Computed values

Compound; Symmetry; System; Theory; Remark; Result
AlIr; Pm-3m; Zr_Al; r2SCAN meta-GGA; "not checked against measurements; the ideal crystal is unstable in this method; a structure wasn't relaxed in its final electronic state"; defect formation energy of dissolved Zr, chemical potentials fixed by bulk Zr and bulk Al 1.11 eV
extra Au atom in organosilicate glass (SiCOH) whose bridges are one-quarter CH₂; -; charge state -1, EF at midgap, averaged over the lowest-energy site of each cell; DD-PBE0 on r2SCAN geometries; "not checked against measurements; the glass is a bond-switching model"; solution energy (atomic Au reference) 0.27 eV
Ti interstitial in a-AlN; -; charge state +4, EF at midgap, averaged over the lowest-energy site of each cell; r2SCAN+rVV10 on r2SCAN geometries; "not checked against measurements; a learned potential made the glass"; "solution energy relative to bulk Ti 1.56 eV; solution energy (atomic Ti reference) -3.31 eV"
VN; P-6m2; Au on N's site, rich limits set by the pure elements or spontaneous vacancies, ignoring other compounds; r2SCAN meta-GGA; not checked against measurements; "heat of solution of bulk gold at the V-rich limit 9.17 eV; heat of solution of bulk gold at the N-rich limit 11.88 eV"
AlOs; Pm-3m; iodine trapped by the aluminum vacancy, I neighbouring 8 Os and 6 Al, vacancy creation included, I from HI precursor giving off H₂, Al removed to its elemental phase; r2SCAN meta-GGA; not checked against measurements; "solution energy E_sol excluding zero-point energy 4.94 eV; ZPE-corrected solution energy 4.96 eV"
an extra W atom in amorphous Ta3N5; -; charge +2, Fermi level at mid-gap, mean over cells' lowest sites; HSE06 on r2SCAN geometries; "not checked against measurements; a learned potential made the glass; charge or spin leaves the guest in some cells; the glass settled further in some cells"; solution energy (atomic W reference) -10.63 eV
titanium disilicide (TiSi₂); Cmcm; Ge_Si, most favorable crystallographically distinct site, rich conditions limited only by the pure elements or spontaneous vacancies, no other intermetallics or compounds included; RPBE on r2SCAN geometries; not checked against measurements; "heat of solution of bulk germanium at the Ti-rich limit -0.34 eV; heat of solution of bulk germanium at the Si-rich limit 0.35 eV"
CoAl; Pm-3m; Br trapped at a vacancy of Co, Br next to 8 Al and 6 Co, including the vacancy's formation, Br taken from HBr with release of H2, removed Co referred to the pure element; r2SCAN+rVV10 on rescaled r2SCAN geometries; "not checked against measurements; run without spin, though r2SCAN would give the crystal moments"; "solution energy E_sol excluding zero-point energy 6.50 eV; dissolution energy with r2SCAN zero-point correction 6.50 eV"
additional yttrium atom in an a-C:H matrix with 36 atomic percent hydrogen; -; charge state +1, EF at midgap, averaged over the lowest-energy site of each cell; r2SCAN+rVV10 on r2SCAN geometries; "not checked against measurements; the glass is a bond-switching model; an electronic state is unsure; the glass settled further in some cells"; "solution energy relative to bulk Y -0.45 eV; solution energy (atomic Y reference) -4.79 eV"
an extra Rh atom in amorphous LaAlO3; -; charge -1, Fermi level at mid-gap, mean over cells' lowest sites; HSE06 on r2SCAN geometries; "not checked against measurements; a learned potential made the glass"; solution energy (atomic Rh reference) -1.37 eV
tantalum nitride (TaN); P-62m; Moᵢ; r2SCAN meta-GGA; "not checked against measurements; may not be converged with the cell's size"; solution energy of Mo relative to bulk Mo 9.65 eV
RhAl; Pm-3m; Bi on Rh's site, rich limits set by the pure elements or spontaneous vacancies, ignoring other compounds; PBEsol on r2SCAN geometries; "not checked against measurements; may not be converged with the cell's size"; "heat of solution of bulk bismuth at the Rh-rich limit 6.24 eV; heat of solution of bulk bismuth at the Al-rich limit 4.31 eV"
N₃Ta₄; I4/mmm; Ir_Ta, ordered-vacancy NaCl-type structure, most stable of the symmetry-inequivalent sites; RPBE on r2SCAN geometries; not checked against measurements; defect formation energy of dissolved Ir, chemical potentials fixed by bulk Ir and bulk Ta 2.40 eV
additional Ir atom in porous low-k organosilicate (SiCOH) containing two CH3 groups for every three Si; -; charge state +1, EF at midgap, averaged over the lowest-energy site of each cell; PBEsol on r2SCAN geometries; "not checked against measurements; the glass is a bond-switching model"; "solution energy relative to bulk Ir 4.42 eV; solution energy (atomic Ir reference) -3.96 eV"
Mo3Al; Pm-3n; K on Mo's site, rich limits set by the pure elements or spontaneous vacancies, ignoring other compounds; PBEsol on r2SCAN geometries; not checked against measurements; "heat of solution of bulk potassium at the Mo-rich limit 6.84 eV; heat of solution of bulk potassium at the Al-rich limit 6.52 eV"
ruthenium(IV) oxide (RuO₂); P4₂/mnm; fluorine trapped by the oxygen vacancy, F neighbouring 3 Ru and 1 O, vacancy creation included, F from HF precursor giving off H₂, O removed to its elemental phase; PBEsol on rescaled r2SCAN geometries; "not checked against measurements; run without spin, though r2SCAN would give the crystal moments"; "solution energy E_sol excluding zero-point energy 2.52 eV; dissolution energy with r2SCAN zero-point correction 2.48 eV"
niobium monocarbide (NbC); Fm-3m; Taᵢ; r2SCAN meta-GGA; "not checked against measurements; it pushes an atom of Nb off its site"; solution energy of Ta relative to bulk Ta 10.03 eV
AlSc; Pm-3m; Sᵢ, energetically preferred site, S with 2 Al and 4 Sc neighbors, H₂S as the S source, H₂ released; RPBE on rescaled r2SCAN geometries; not checked against measurements; "solution energy E_sol excluding zero-point energy 0.08 eV; dissolution energy with r2SCAN zero-point correction 0.02 eV"
Y interstitial in a-LaAlO₃; -; charge state +3, EF at midgap, averaged over the lowest-energy site of each cell; DD-PBE0 on r2SCAN geometries; "not checked against measurements; a learned potential made the glass"; solution energy (atomic Y reference) -8.77 eV
tantalum diboride (TaB₂); P6/mmm; Clᵢ, ground-state site, Cl–B coordination number 1, chlorine uptake from HCl with H₂ evolution; r2SCAN+rVV10 on rescaled r2SCAN geometries; "not checked against measurements; the real crystal is probably full of vacancies, unlike this ideal one; the small cell strains the interstitial, raising its energy"; "solution energy E_sol excluding zero-point energy 12.00 eV; dissolution energy with r2SCAN zero-point correction 12.04 eV"
iridium monosilicide (IrSi); Pnma; La_Ir, rich limits from the elemental reference phases or the onset of spontaneous vacancy formation, neglecting secondary compound phases; r2SCAN meta-GGA; not checked against measurements; "heat of solution of bulk lanthanum at the Ir-rich limit 2.84 eV; heat of solution of bulk lanthanum at the Si-rich limit 1.38 eV"
niobium trialuminide (NbAl₃); I4/mmm; Pᵢ, ground-state configuration, 5 Al and 3 Nb around P, matrix Al forced out of lattice positions, P supplied by PH₃ with loss of H₂; r2SCAN+rVV10 on rescaled r2SCAN geometries; not checked against measurements; "solution energy E_sol excluding zero-point energy 4.00 eV; dissolution energy with r2SCAN zero-point correction 3.83 eV"
Ru interstitial in a-CaMgSi₂O₆; -; charge state 0, ground-state site in each structural model, averaged over models; DD-PBE0 on r2SCAN geometries; "not checked against measurements; a learned potential made the glass"; solution energy (atomic Ru reference) -1.36 eV
Be interstitial in a-Ru₅₀Zr₅₀; -; relaxation started from the biggest holes in the network, averaged over sites; r2SCAN meta-GGA; "not checked against measurements; a learned potential made the glass"; solution energy relative to bulk Be -0.58 eV